r²SCAN+rVV10 gives ReNClF5 (P2_1/m) a magnetization M of 0.00 μ_B/atom.